1. hafnium zirconium oxide (HfZrO₄) (Pc), C atom occupying an O lattice site next to a Ga atom occupying a Hf lattice site, polar orthorhombic phase, Hf and Zr in alternate (001) planes, charge 0, spin 1/2, on the O site with 2 Hf and 1 Zr at a mean 2.11 Å, about C1 symmetry, nucleus: Zr with 7 O at 2.03 to 2.83 Å and 1 C at 2.31 Å, 2.31 Å from the atom with the most spin: hybrid DFT (HSE06) (remark: this charge is never the stable one; the isotropic part is numerically unsure by about 3 MHz; the isotropic part lacks core polarization) ⁹¹Zr isotropic hyperfine coupling constant 12.6 MHz
2. polar orthorhombic (Pca21) Hf0.5Zr0.5O2, clamped to the polar phase's (101) plane at -1% biaxial strain, in its own lowest orientation, one quasi-random Hf16Zr16O64 cell: r2SCAN+rVV10 average Bader charge per Hf atom 2.73 e, average Bader charge per Zr atom 2.69 e, average Bader charge per O atom -1.35 e
3. dissociation of Al(CH₃)₃* into Al(CH₃)₂* and CH₃* on the Al-terminated Al₃Ti(110) slab precovered by CH₃CH(CH₃)O at 3.6 per nm², supercell area of 1.4 nm²: harmonic transition-state theory on rev-vdW-DF2 (remark: this method missed its lab check on clean surfaces' barriers; the layer rearranges into a higher form than its reference, and a lower one may exist; an adsorbed state may be short-lived; the saddle has no imaginary mode on a rigid slab) log10 k_b (s⁻¹ per site, unit coverages) at 300 °C 2.6
4. hydroxylated m-HfO₂(-111) surface (OH coverage: 2.3 nm⁻² terminal, 2.3 nm⁻² bridging), band of the skeletal bend at Mo bonded to five F and two O (mixed with the skeletal bend at Hf bonded to F and six O; the higher in wavenumber of 2 such; one mode per cell) at the reacting site after the step O-H* + MoF6 → O-MoF5* + HF, 1.3 nm² surface cell: rev-vdW-DF2 (remark: such values missed their lab check in r2SCAN+rVV10; other bonds also changed, which the equation doesn't show; the product may have lower forms; less sure, as it couples to atoms that were held) harmonic wavenumber 357 cm-1
5. bare Ta(110) surface, ordered monolayer of C6H6O (R-OH → RO* + ½ H2, R = phenyl), 5.21 × 10¹⁴ molecules/cm², 2 per cell: rev-vdW-DF2 (remark: not checked against measurements) SAM formation energy per molecule vs the unfunctionalized surface and gas-phase precursor (negative if exothermic) -2.29 eV, area-normalised energy of reaction between the uncoated substrate and the vapour (negative when exothermic) -11.9 eV/nm², work function of the unfunctionalized surface 5.01 eV
6. RhCl(PF₃)* dissociation into RhCl* and PF₃* on Rh(100): harmonic transition-state theory on RPBE//rev-vdW-DF2 (remark: an earlier saddle may be higher) log10 of the rate constant of the forward reaction in s⁻¹ at 200 °C 8.9, log10 of the rate constant of the forward reaction in s⁻¹ at 300 °C 9.5, log10 of the rate constant of the forward reaction in s⁻¹ at 400 °C 9.9, log10 k_b (s⁻¹ per site, unit coverages) at 300 °C 6.8
7. H adsorbed on the Si-terminated (112) surface of tetragonal MoSi₂ with 6.5 preadsorbed Br atoms per nm², supercell area of 1.24 nm²: rev-vdW-DF2 (remark: the surface itself rearranges; the layer has a lower arrangement that the search missed) Bader charge on the adsorbate (net) -0.27 e, Δφ on adsorption -0.01 eV, upper end of the adsorbate's harmonic vibrational spectrum 1728 cm-1
8. bare Cu(110), recoil ejection of Cu from the surface, kick 50° from the outward normal at a random open azimuth to the Cu atom, which has 7 Cu-Cu bonds to the surface and is outermost, 0.72 nm² cell at 0 K: r2SCAN molecular dynamics (remark: this method missed its lab check on differences between elements' cohesive energies; may be off, as the trajectory didn't conserve energy well; it passes close to another atom; a weaker kick sends it skimming sideways, and might free it in the end; from the kinematics of one elastic head-on hit from behind, so not a sputtering threshold) minimum He projectile energy E_min for the threshold recoil 48.7 eV, minimum Ne projectile energy E_min for the threshold recoil 14.8 eV, minimum Ar projectile energy E_min for the threshold recoil 11.5 eV, minimum Kr projectile energy E_min for the threshold recoil 11.1 eV, minimum Xe projectile energy E_min for the threshold recoil 12.4 eV, electron energy at which the maximum energy transfer T_max equals the threshold recoil energy 252 keV